As measured, MgTiO3 (R-3) has a formation enthalpy of -1571.1 kJ/mol, or -3.2567 eV/atom (298 K). Within TPSS, lithium niobate-type MgTiO₃ is found to have a formation enthalpy of -3.0 eV per atom. orthorhombic MoCu₃ [Pmmn] was studied in r2SCAN, where its formation enthalpy equals 0.4 eV per atom.